Within r2SCAN+rVV10, a parallel bilayer of WSi2N4 with its upper layer shifted 1/6 of the cell's long diagonal from AbBcBbA AbBcBbA stacking (at +2% biaxial strain, sites lettered from the bottom, anions in capitals, AbBcBbA BcCaCcB is at 1/3) (remark: not checked against measurements) is found to have an E − E(AbBcBbA BcCaCcB) of 43.74 meV per unit cell, an interlayer distance between facing atomic planes of 3.275 Å and a potential step ΔV (upper minus lower vacuum) of 31.6 mV.

Within DFT (LDA), a bilayer of MoSiGeN4 (N-Si-N-Mo-N-Ge-N from the bottom) on WSi2N4 midway between AbBcBbA BcCaCcB and AbBcBbA CaAbAaC stacking (sites lettered from the bottom, anions in capitals, strained to a common lattice) (remark: not checked against measurements) is found to have an E − E(AbBcBbA BcCaCcB) of 10.78 meV per unit cell, an interlayer distance between facing atomic planes of 3.101 Å and a potential step ΔV (upper minus lower vacuum) of -563.4 mV.